Computed values

* SnS-type Janus monolayer SnGeTe2 having Ge–Te atoms on the top face and Sn–Te atoms on the bottom face, uniform polarization reversal at fixed lattice: DFT-LDA (remark: not checked against measurements) polarisation switching barrier 11.72 meV per 4-atom cell
* SnSiSSe monolayer of the SnS structure type whose top side carries Si and S and whose bottom side carries Sn and Se, uniform polarization reversal at fixed lattice: DFT-LDA (remark: not checked against measurements; the gap closes away from the polar form, so it's sensitive to the k-mesh) polarisation switching barrier 459.53 meV per 4-atom cell
* an SnS-type monolayer of PbGeSSe (Ge and S above, Pb and Se below), uniform polarization reversal at fixed lattice: DFT-LDA (remark: not checked against measurements) polarisation switching barrier 161.67 meV per 4-atom cell
* SnS-type Janus monolayer PbGeSe2 having Ge–Se atoms on the top face and Pb–Se atoms on the bottom face, uniform polarization reversal at fixed lattice: r²SCAN+rVV10 (remark: not checked against measurements) polarisation switching barrier 152.78 meV per 4-atom cell